Computed values

* BiMgO3 (space group P21/c), electrons: HSE06+SOC thermopower S with 1e+18 carriers/cm³ at 900 K -708 uV/K, thermopower S with 1e+19 carriers/cm³ at 900 K -511 uV/K, thermopower S with 1e+20 carriers/cm³ at 900 K -321 uV/K, thermopower S with 1e+21 carriers/cm³ at 900 K -166 uV/K
* double perovskite Ba₂ScNbO₆, holes: r²SCAN+SOC thermopower S with 1e+18 carriers/cm³ at 900 K 853 uV/K, thermopower S with 1e+19 carriers/cm³ at 900 K 655 uV/K, thermopower S with 1e+20 carriers/cm³ at 900 K 456 uV/K, thermopower S with 1e+21 carriers/cm³ at 900 K 258 uV/K
* Sb₄Se₃ (space group #166), electrons: HSE06+SOC thermopower S with 1e+18 carriers/cm³ at 900 K 0 uV/K, thermopower S with 1e+19 carriers/cm³ at 900 K -13 uV/K, thermopower S with 1e+20 carriers/cm³ at 900 K -115 uV/K, thermopower S with 1e+21 carriers/cm³ at 900 K -75 uV/K
* Ba₅Sb₃F (space group #140), holes: r²SCAN+SOC (remark: The undoped crystal's own electrons and holes change the coefficient by 10 μV/K or more up to 10¹⁸ per cm³ at 900 K, and the second set's often at heavier doping and lower temperature too. Those values hang on the gap, and on giving electrons and holes the same relaxation time. r2SCAN usually makes a gap too narrow. HSE06 gives these bands a gap of 0.95 eV) thermopower S with 1e+18 carriers/cm³ at 900 K 224 uV/K, thermopower S with 1e+19 carriers/cm³ at 900 K 383 uV/K, thermopower S with 1e+20 carriers/cm³ at 900 K 207 uV/K, thermopower S with 1e+21 carriers/cm³ at 900 K 53 uV/K
* AgIrS2 (space group P21/m), holes: HSE06+SOC thermopower S with 1e+18 carriers/cm³ at 900 K 754 uV/K, thermopower S with 1e+19 carriers/cm³ at 900 K 556 uV/K, thermopower S with 1e+20 carriers/cm³ at 900 K 358 uV/K, thermopower S with 1e+21 carriers/cm³ at 900 K 169 uV/K
* BeAlB (space group F-43m), electrons: r²SCAN+SOC (remark: The undoped crystal's own electrons and holes change the coefficient by 10 μV/K or more up to 10¹⁹ per cm³ at 300 K, up to 10²⁰ at 600 K and up to 10²⁰ at 900 K, and the second set's often at heavier doping and lower temperature too. Those values, of which some even have their sign reversed, hang on the gap, and on giving electrons and holes the same relaxation time. r2SCAN can close a real gap. HSE06 gives these bands a gap of 0.24 eV) thermopower S with 1e+18 carriers/cm³ at 900 K 17 uV/K, thermopower S with 1e+19 carriers/cm³ at 900 K 10 uV/K, thermopower S with 1e+20 carriers/cm³ at 900 K -57 uV/K, thermopower S with 1e+21 carriers/cm³ at 900 K -71 uV/K
* Ca2Ta2O7 (space group Cmc21), electrons: HSE06+SOC thermopower S with 1e+18 carriers/cm³ at 900 K -612 uV/K, thermopower S with 1e+19 carriers/cm³ at 900 K -414 uV/K, thermopower S with 1e+20 carriers/cm³ at 900 K -220 uV/K, thermopower S with 1e+21 carriers/cm³ at 900 K -75 uV/K
* strontium calcium vanadium oxide Sr₂CaV₂O₈ (space group #166), electrons: HSE06+SOC thermopower S with 1e+18 carriers/cm³ at 900 K -794 uV/K, thermopower S with 1e+19 carriers/cm³ at 900 K -596 uV/K, thermopower S with 1e+20 carriers/cm³ at 900 K -397 uV/K, thermopower S with 1e+21 carriers/cm³ at 900 K -201 uV/K
* Sc(IO₃)₃ (space group #148), holes: HSE06+SOC (remark: The holes are so heavy that they may hop rather than move in bands, which the calculation assumes) thermopower S with 1e+18 carriers/cm³ at 900 K 842 uV/K, thermopower S with 1e+19 carriers/cm³ at 900 K 644 uV/K, thermopower S with 1e+20 carriers/cm³ at 900 K 445 uV/K, thermopower S with 1e+21 carriers/cm³ at 900 K 245 uV/K
* Cs₄Sb₂O₅ (space group #8), electrons: r²SCAN+SOC thermopower S with 1e+18 carriers/cm³ at 900 K -758 uV/K, thermopower S with 1e+19 carriers/cm³ at 900 K -559 uV/K, thermopower S with 1e+20 carriers/cm³ at 900 K -362 uV/K, thermopower S with 1e+21 carriers/cm³ at 900 K -171 uV/K
* strontium palladium fluoride SrPdF₆ (space group #148), holes: r²SCAN+SOC (remark: The holes are so heavy that they may hop rather than move in bands, which the calculation assumes) thermopower S with 1e+18 carriers/cm³ at 900 K 882 uV/K, thermopower S with 1e+19 carriers/cm³ at 900 K 684 uV/K, thermopower S with 1e+20 carriers/cm³ at 900 K 485 uV/K, thermopower S with 1e+21 carriers/cm³ at 900 K 286 uV/K
* calcium silver silicide Ca₂AgSi₃ (space group #69), electrons: HSE06+SOC thermopower S with 1e+18 carriers/cm³ at 900 K -10 uV/K, thermopower S with 1e+19 carriers/cm³ at 900 K -10 uV/K, thermopower S with 1e+20 carriers/cm³ at 900 K -11 uV/K, thermopower S with 1e+21 carriers/cm³ at 900 K -20 uV/K